Formula	System	Theory	Remark	Nuclear quadrupole coupling constant C_Q of ¹⁷O [MHz]
amorphous In-Ga-Zn oxide (In:Ga:Zn = 2:2:1)	O atom (bonded to 2 In and 2 Ga at 1.82 to 2.59 Å), defect-free, quenched sample 8	HSE06 on r2SCAN geometries	such values missed their lab check; a learned potential made the glass	3.57